Task: estimate the G0W0@ωB97X-D3(BJ)//ωB97X-D3(BJ) result for gaseous Zn(CF3) (name: (trifluoromethyl)zinc) (remark: not checked against measurements).
Answer: vertical ionization energy from occupied level 13 (counted from the HOMO, degenerate levels as one) 37.4 eV and vertical ionization energy from occupied level 14 (counted from the HOMO, degenerate levels as one) 39.9 eV